{"compound": "(111) surface of germanium with every outermost atom terminated by a single hydrogen atom", "system": "etch step (*Ge)GeF3 + HF(g) + NH3(g) → *GeH + GeF4(g) + NH3(g) (HF breaking the last Ge-Ge back bond, with NH3 as the proton's relay; once the site has reacted with 2 HF), cell area 1.25 nm²", "method": "HSE06-D3(BJ)//r2SCAN+rVV10", "remark": "its k-points omit Γ, so the gap may be too wide; may include the relief of strain in an etched pit", "theoretical gap of the thin slab with its surface states (after the step, with any gaseous product gone) [eV]": 1.90, "highest occupied level of the slab (after the step, with any gaseous product gone, relative to vacuum) [eV]": -4.87, "lowest unoccupied level of the slab (after the step, with any gaseous product gone, relative to vacuum) [eV]": -2.97}
{"compound": "siloxane-terminated α-quartz SiO2(0001), bare", "system": "etch step (*O)2SiF2 + HF(g) + NH3(g) → (*O)SiF3 + *OH + NH3(g) (HF breaking the Si-O back bond, with NH3 as the proton's relay; once the site has reacted with 2 HF), cell area 1.44 nm²", "method": "HSE06-D3(BJ)//r2SCAN+rVV10", "remark": "one edge is a state of the slab's back; the saddle covers only a later part of the step", "theoretical gap of the thin slab with its surface states (at the transition state) [eV]": 7.23}
{"compound": "hydroxylated α-Al2O3(0001), with 15.3 bridging OH per nm²", "system": "reaction O-AlMe(OiPr)* + N2O → O-Al(OMe)(OiPr)* + N2 (oxidant's insertion; following O-H* + AlMe2(OiPr) → O-AlMe(OiPr)* + CH4; the grafted Al is bonded to one O and one OH of the surface), 1.37 nm² cell", "method": "r2SCAN+rVV10", "theoretical gap of the thin slab with its surface states (before the step) [eV]": 4.86, "theoretical gap of the thin slab with its surface states (at the transition state) [eV]": 2.23, "theoretical gap of the thin slab with its surface states (after the step, with any gaseous product gone) [eV]": 4.85}
{"compound": "Cl-terminated Si(100)-(2×1) (one Cl per dimer atom)", "system": "etch step (*Si)2(*SiCl)SiCl + HCl(g) → (*Si)2SiCl2 + *SiHCl (HCl breaking the Si-Si dimer bond; doped with As; As in place of a subsurface Si, two bonds from the site), cell area 1.18 nm²", "method": "HSE06-D3(BJ)//r2SCAN+rVV10", "remark": "a state is metallic, and so sensitive to the k-mesh; for very heavy doping, and the dopant's effect is uncertain by about 0.1 eV; its electronic state is in doubt; its k-points omit Γ, so the gap may be too wide", "theoretical gap of the thin slab with its surface states (with the products adsorbed) [eV]": 0.00}
{"compound": "Cl/Si0.5Ge0.5(100)-(2×1) at a coverage of one Cl on each dimer atom", "system": "etch step (*Ge)2SiCl2 → the surface without it + SiCl2(g) (SiCl2 leaving; once the site has reacted with 1 HCl), at the Si that starts bonded to Cl at 2.05, Cl at 2.07, Ge at 2.40 and Ge at 2.41 Å, whose 2.41 Å bond breaks, whose 2.40 Å bond breaks, 1.22 nm² cell", "method": "HSE06-D3(BJ)//r2SCAN+rVV10", "remark": "includes the strain of a crowded layer; its k-points omit Γ, so the gap may be too wide; one random arrangement of the alloy", "theoretical gap of the thin slab with its surface states (before the step) [eV]": 1.89, "highest occupied level of the slab (before the step, relative to vacuum) [eV]": -6.59, "lowest unoccupied level of the slab (before the step, relative to vacuum) [eV]": -4.70, "theoretical gap of the thin slab with its surface states (after the step, with any gaseous product gone) [eV]": 1.06, "highest occupied level of the slab (after the step, with any gaseous product gone, relative to vacuum) [eV]": -6.64, "lowest unoccupied level of the slab (after the step, with any gaseous product gone, relative to vacuum) [eV]": -5.57}
{"compound": "non-crystalline Si3N4 with surface concentrations [NH2] = 4.3 nm⁻² and [NH] = 4.3 nm⁻²", "system": "etch step (*N)2SiF2 + HF(g) + HF(g) → (*N)SiF3 + *NH + HF(g) (HF breaking the Si-N back bond, with a second HF as the proton's relay; once the site has reacted with 1 HF; the site also has a dative bond to *NH), at the Si that starts bonded to F at 1.64, F at 1.68, N at 1.86, N at 1.96 and N at 1.96 Å, whose 1.86 Å bond breaks, 1.16 nm² cell", "method": "r2SCAN+rVV10", "remark": "one patch of a glass that a learned potential made; one site of one small amorphous model; other bonds change too; the saddle covers only a later part of the step; the surface is metastable, as it has a lower form", "theoretical gap of the thin slab with its surface states (at the transition state) [eV]": 4.12}
{"compound": "clean AlN(11-20)", "system": "reaction GaCl3(g) → GaCl2* + Cl* (dissociative adsorption; GaCl2 goes to the Al atom and Cl to the N atom) at two bonded surface atoms (bare Al and bare N), 1.07 nm² cell", "method": "HSE06-D3(BJ)//r2SCAN+rVV10", "remark": "its k-points omit Γ, so the gap may be too wide", "theoretical gap of the thin slab with its surface states (before the step) [eV]": 4.75, "highest occupied level of the slab (before the step, relative to vacuum) [eV]": -6.55, "lowest unoccupied level of the slab (before the step, relative to vacuum) [eV]": -1.80, "theoretical gap of the thin slab with its surface states (at the transition state) [eV]": 0.70}